DFT results

Formula  Space group  Theory  Shortest distance between two atoms [Å]
In$_{5}$N$_{2}$P$_{3}$  Cm  r²SCAN  2.178